Calculated properties

Compound	Space group	Case	Theory	Remark	Ionization potential [eV]
VPtSe4	-	P substituting for Se (site 3 of 4) in a sheet, 12.5% P	PBEsol+SOC	-	4.88
Sr2HfPbO6	P21/c	(010) surface, 11.8 Å film	TPSS	-	6.01
trigonal PtPd₃Te₈ (platinum palladium telluride)	P-3m1	(10-10) facet, t_film = 3.5 Å	r2SCAN	-	4.77
AlB2N3	-	sheet	PBEsol	-	5.51
PbZnSeTe	-	In substituting for Pb in a sheet, 1 in 9	HSE06	doubtful	5.75
rhombohedral Ba₂AuO₂I	R-3m	(11-20) facet, t_film = 10.8 Å	rev-vdW-DF2	-	4.08
hexagonal PbAt₂	P6₃mc	free-standing 2D crystal, 4 ML	rVV10	-	5.74
Pb3Sn2SSe4	I4/mmm	(100) surface, 8.5 Å film	r2SCAN	-	4.60
monoclinic HfTiSe₄ (hafnium titanium selenide)	C2/m	free-standing 2D crystal, 1-layer	HSE12	doubtful: this k-mesh is coarse for a metal	5.91
MgPb4Se5	C2/m	(100) surface, 12.2 Å film	HSEsol	-	4.74
tetragonal Cs₂AgCl₇ (cesium silver chloride)	I4/mmm	(010) facet, t_film = 15.1 Å	PBEsol+D3(BJ)	-	6.60
rhombohedral Hf₃S₂SeTe₃	R3	free-standing 2D crystal, 2 ML	r2SCAN	-	4.85